Task: estimate the PET-OMat-S (machine-learned potential) result for Se on the Te site (Se(Te)) in La5InTe4 (I4/m, tetragonal) (substituted fraction x = 1/16).
Answer: substitution energy -0.62 eV

Q: What does N12 give for MgLaPd2 (R-3m, rhombohedral)?
A: The density of states within about 0.4 eV of the Fermi level is 0.539 states/eV per atom.

Task: estimate the r2SCAN result for ZrSnS2Te2 (Cm, monoclinic).
Answer: lattice constant a 13.68 Å, lattice constant b 7.933 Å and lattice constant c 7.820 Å

Task: estimate the HSE06 result for a (100)-oriented surface of Zr2Rh2Ag (P4/mbm, tetragonal) (d_slab = 7.5 Å) (remark: doubtful: it includes the strain energy of another functional's geometry).
Answer: surface energy 1.92 J/m²

Task: estimate the HSE06 result for TaV2Mn3 (P4/mmm, tetragonal).
Answer: density of states within about 0.4 eV of the Fermi level 0.195 states/eV per atom

Task: estimate the HSE06 result for a (110) film of Hf2Au3Cu (around 7 angstroms thick, outermost gold swapped out for mercury) (remark: doubtful: the run may have ended in a false, metastable or unconverged electronic or spin state).
Answer: net moment 0.02 μB per atom

Q: What does LDA give for Pt on the Pd site (Pt(Pd)) in LaPdGa (P-6m2, hexagonal) (doped with 16.7% platinum)?
A: The density of states within about 0.4 eV of the Fermi level is 0.758 states/eV per atom.

Task: estimate the r2SCAN+D3(BJ)-ATM result for neutral N at an interstitial site (N(i)) in BaAuZnIn (R3m, rhombohedral) (relative to the pure elements, supercell of 32 atoms).
Answer: defect formation energy -0.67 eV